First-principles data

- gaseous Ni(dmamp), name: (1-dimethylamino-2-methyl-2-propoxo)nickel: ωB97X-D3(BJ) energy of zero-point vibrations 5.476 eV
- an isolated pair of neutral C and Na atoms, lowest electronic state found, positive if the Na end is positive: scalar-relativistic r²SCAN net electric dipole at a pair distance of 0.7 Å -0.54 D, net electric dipole at a pair distance of 0.8 Å 6.21 D, net electric dipole at a pair distance of 0.9 Å 6.27 D, net electric dipole at a pair distance of 1 Å 6.22 D, net electric dipole at a pair distance of 1.1 Å 6.11 D, net electric dipole at a pair distance of 1.2 Å 5.95 D
- InGaZnO4 (amorphous), Ga atom (bonded to 4 O; 3.98 Å from the defect) at interstitial H (charge +1; as a hydroxyl; nearest metals Zn at 2.3 Å, Zn at 2.6 Å, Zn at 2.6 Å, Zn at 2.7 Å and Ga at 2.8 Å): r2SCAN (remark: such values missed their lab check; a learned potential made the glass) ⁷¹Ga C_Q -28.8 MHz, EFG asymmetry parameter η 0.80
- a free-standing (001) film of 6 cation layers cut from tetragonal (P42/nmc) Hf0.5Zr0.5O2, indexed on a 3.6 × 3.6 × 5.2 Å cell, Hf and Zr in alternate planes, with 1 HF taken up on each face per 26 Å² cell: one-shot HSE06 on r²SCAN+rVV10 orbitals and geometries (remark: not checked against measurements) bulk energy of the parent phase with respect to monoclinic P21/c bulk 125.5 meV per cation
- gas-phase reaction LaCp2(SMe) → LaCp2 + SMe: PBE0-D3(BJ) (remark: not checked against measurements) DH_298 (bond dissociation enthalpy) 353.0 kJ/mol, entropy of reaction, ΔS_rxn (T = 298 K, P = 1 bar) 143 J/(mol K)
- alpha-GaN, Pt-for-Ga substitution, 1×10^20 uncharged defects per cm³, each with 3 unpaired electrons: HSE06 (partly with r²SCAN force constants) + T-matrix and Boltzmann transport (remark: the same calculation in r2SCAN missed its lab check; leaves out scattering by the defect's spin or reorientation) average inverse relaxation time for phonon-defect scattering at 1 THz (force-constant change ΔK only) 0.034 ns⁻¹, average inverse relaxation time for phonon-defect scattering at 1.5 THz (force-constant change ΔK only) 0.20 ns⁻¹, average inverse relaxation time for phonon-defect scattering at 2 THz (force-constant change ΔK only) 0.85 ns⁻¹, average inverse relaxation time for phonon-defect scattering at 3 THz (force-constant change ΔK only) 21 ns⁻¹, average inverse relaxation time for phonon-defect scattering at 4 THz (force-constant change ΔK only) 88 ns⁻¹, average inverse relaxation time for phonon-defect scattering at 6 THz (force-constant change ΔK only) 44 ns⁻¹
- B-substituted wurtzite Ga0.75Sc0.25N (2.08% cation-site substitution), zero external stress, single Ga35Sc12BN48 SQS cell, concerted ferroelectric switching via layered hexagonal geometry: r²SCAN+rVV10 saddle-point volume per cation site 22.97 Å^3, c/a at the transition state 1.361, calculated band-gap energy (at the transition state) 2.08 eV
- O absorbed interstitially just under the (110) surface of W, areal oxygen concentration 1.8 nm⁻², lowest-energy configuration with the atom 2.15–4.3 Å below the surface: BEEF-vdW on rescaled rev-vdW-DF2 geometries (remark: the same calculation in rev-vdW-DF2 missed its lab check on pure metals) ΔE_abs of O vs. gas-phase H2O − H2 (negative = exothermic) 3.19 eV, relative energy vs. surface O 4.98 eV
- beta-Si3N4, vacancy–Si complex (V_{N}–Si_{N}), 3-fold Si-coordinated N site (mean distance 1.74 Å) and 3-fold Si-coordinated N site (mean distance 1.74 Å), total magnetic moment 0 μB for q = -2 and 1 μB for q = -3: DD-r²SCAN mass-weighted atomic displacement between the relaxed -2 and -3 charge states 1.57 amu^½ Å, largest atomic displacement between the -2 and -3 charge states 0.14 angstrom
- charge-compensated Y/Sc co-doped polar orthorhombic Hf0.5Zr0.5O2 (Pca2_1) with Y on 3.12% and Sc on 3.12% of cation sites and vacancies on 1.56% of O sites, fully relaxed, single Hf15Zr15YScO63 SQS: PBEsol one third of the trace of the static dielectric tensor at fixed strain 23.9, ε_aa(0) at fixed strain, a being the long axis 21.0, ε_b at fixed strain (static) 25.8, static dielectric tensor component ε_33 at fixed strain, with 3 along the polar axis c 25.1
- amorphous In-Ga oxide (In:Ga = 3:1), O atom (neighbours Ga at 2.00 Å (which has 5 O), In at 2.09 Å (5 O), In at 2.14 Å (6 O), In at 2.18 Å (5 O)), defect-free, quenched sample 1, 1 eV broadening, energy scale calibrated to ZnO's measured peak: r²SCAN with a full core hole (remark: not checked against measurements; a learned potential made the glass) O K-edge σ_abs at peak 1 of 3 0.87 Mb, σ_abs at O K-edge peak 2 of 3 0.70 Mb, peak absorption cross section σ_peak at the oxygen K edge (3rd peak out of 3) 0.78 Mb
- GaN (P63mc) with Ge on 6.25% of the N sites (2.7×10²¹ cm⁻³), periodic array of neutral dopants, at the undoped r2SCAN lattice, no spin-orbit coupling: LAK on r²SCAN geometries (remark: not checked against measurements; one dopant per cell can't show mixed charge states) host-band free-carrier count per dopant 0.00